Computed values

Task: estimate the r2SCAN meta-GGA result for MgGaAlSnN₄ (I-4).
Answer: ρ_calc 5.00 g/cm³, decomposition energy (negative if stable) 37 meV/atom and cohesive energy 4.60 eV/atom

Task: estimate the r2SCAN meta-GGA result for K8Tl3MgNbO3F12 (I4mm).
Answer: ρ_calc 4.36 g/cm³, decomposition energy (negative if stable) 36 meV/atom and cohesive energy 4.20 eV/atom

Q: What does r2SCAN meta-GGA give for indium zirconium nitride (In₅Zr₈N₁₁) (R-3m)?
A: The ρ_calc is 6.61 g/cm³, the cohesive energy is 5.94 eV/atom and the density of states at the Fermi energy is 0.191 per eV per atom.

Task: estimate the r2SCAN+U result for cobalt fluoride (Co₂F₅) (C2/c).
Answer: ρ_calc 4.21 g/cm³

Task: estimate the r2SCAN meta-GGA result for ZnSc₅GaAl₄O₁₆ (C2/m).
Answer: ρ_calc 4.22 g/cm³, decomposition energy (negative if stable) 32 meV/atom and cohesive energy 6.43 eV/atom

Task: estimate the r2SCAN+rVV10 result for Ge₃SbAs₂ (C2/m).
Answer: ρ_calc 5.39 g/cm³, decomposition energy (negative if stable) 37 meV/atom and cohesive energy 3.52 eV/atom

Q: What does r2SCAN+U give for huebnerite manganese tungsten oxide?
A: The ρ_calc is 7.22 g/cm³ and the decomposition energy (negative if stable) is -96 meV/atom.
Experiment gives MnWO4 (P2/c) a density of 7.15 g/cm³ (huebnerite).

Q: What does r2SCAN meta-GGA give for ThSiC₂ (P2₁/c) (no spin)?
A: The ρ_calc is 7.14 g/cm³ and the cohesive energy is 6.60 eV/atom.

Task: estimate the r2SCAN meta-GGA result for the Sc-Ni compound Sc₂Ni (Fd-3m).
Answer: ρ_calc 4.50 g/cm³, decomposition energy (negative if stable) 16 meV/atom, cohesive energy 4.56 eV/atom and density of states at the Fermi energy 0.83 per eV per atom

Q: What does r2SCAN meta-GGA give for strontium copper hafnium oxide (SrCu₂HfO₄) (P2/c)?
A: The ρ_calc is 6.17 g/cm³, the decomposition energy (negative if stable) is 103 meV/atom and the cohesive energy is 5.79 eV/atom.

Q: What does r2SCAN meta-GGA give for Bi₃AsO₆ (P2₁)?
A: The ρ_calc is 7.92 g/cm³, the decomposition energy (negative if stable) is 21 meV/atom and the cohesive energy is 3.94 eV/atom.

Q: What does r2SCAN meta-GGA give for palladium silicide (Pd₉Si₂) (Pnma)?
A: The ρ_calc is 10.52 g/cm³, the decomposition energy (negative if stable) is -9 meV/atom, the cohesive energy is 4.65 eV/atom and the density of states at the Fermi energy is 0.42 per eV per atom.
When it is measured, the density is 10.65 g/cm³ (orthorhombic, calculated from X-ray cell).

Task: estimate the r2SCAN meta-GGA result for Sc₁₂Co₂OsSnSi₂ (Immm).
Answer: ρ_calc 4.66 g/cm³, decomposition energy (negative if stable) -12 meV/atom, cohesive energy 4.88 eV/atom and density of states at the Fermi energy 0.33 per eV per atom

Q: What does r2SCAN meta-GGA give for PrRu2Si2 (P4/nmm)?
A: The ρ_calc is 7.64 g/cm³, the decomposition energy (negative if stable) is 156 meV/atom and the density of states at the Fermi energy is 0.56 per eV per atom.

Task: estimate the r2SCAN+rVV10 result for Hg₇In₂Se₈S₂ (P-4).
Answer: ρ_calc 7.40 g/cm³, decomposition energy (negative if stable) 39 meV/atom and cohesive energy 2.36 eV/atom

Task: estimate the r2SCAN+U result for MnFe₂VSb(PO₄)₆ (R3).
Answer: ρ_calc 3.45 g/cm³ and decomposition energy (negative if stable) 11 meV/atom

Q: What does r2SCAN meta-GGA give for TaNiTe2 (Pmna)?
A: The ρ_calc is 8.66 g/cm³, the decomposition energy (negative if stable) is 4 meV/atom, the cohesive energy is 4.71 eV/atom and the density of states at the Fermi energy is 0.43 per eV per atom.

Q: What does r2SCAN meta-GGA give for diindium selenide (P6₃/mmc)?
A: The ρ_calc is 6.07 g/cm³, the decomposition energy (negative if stable) is 81 meV/atom, the cohesive energy is 2.81 eV/atom and the density of states at the Fermi energy is 0.25 per eV per atom.
When In2Se (phase not stated) is measured, the density is 6.17 g/cm³.

Q: What does r2SCAN meta-GGA give for Na12V4O15(O2) (P1)?
A: The ρ_calc is 2.64 g/cm³, the decomposition energy (negative if stable) is 25 meV/atom and the cohesive energy is 4.67 eV/atom.

Task: estimate the r2SCAN meta-GGA result for Ti₃Mo₂SiC₄ (P6₃/mmc).
Answer: ρ_calc 6.17 g/cm³, decomposition energy (negative if stable) 60 meV/atom, cohesive energy 6.72 eV/atom and density of states at the Fermi energy 0.38 per eV per atom

Task: estimate the r2SCAN meta-GGA result for SnSbF₇ (P-1).
Answer: ρ_calc 4.74 g/cm³, decomposition energy (negative if stable) 66 meV/atom and cohesive energy 3.82 eV/atom

Task: estimate the r2SCAN+D4 result for AsTe₂ (C2/m).
Answer: ρ_calc 6.14 g/cm³, decomposition energy (negative if stable) 60 meV/atom and density of states at the Fermi energy 0.37 per eV per atom

Task: estimate the r2SCAN meta-GGA result for the Li-Co compound Li₆Co₇ (P6/m).
Answer: ρ_calc 4.68 g/cm³, decomposition energy (negative if stable) 225 meV/atom, cohesive energy 3.05 eV/atom and density of states at the Fermi energy 0.47 per eV per atom

Task: estimate the r2SCAN meta-GGA result for lanthanum cobalt aluminum oxide (La₂CoAlO₆) (P2₁/c) (no spin).
Answer: ρ_calc 6.98 g/cm³ and cohesive energy 6.41 eV/atom